First-principles data

Calculations on ZrPt₆Zn₅ (No. 12) with HSE06 yield a density of states within about 0.4 eV of the Fermi level of 0.194 states/eV per atom.

With r²SCAN+rVV10, we obtain for As substituting for Te (next to 1 Ag and 3 Mn) in NaAgMnTe2 (P3m1) (1 in 12) (remark: not the ground state) a calculated widest gap near the Fermi level of 0.813 eV and a calculated gap between filled and empty levels of 0.000 eV.